DFT results

DFT-PBEsol gives Cu2Co8WTa [P-4m2, #115] (1 + 1 superlattice) an E_form of -0.01 eV per atom.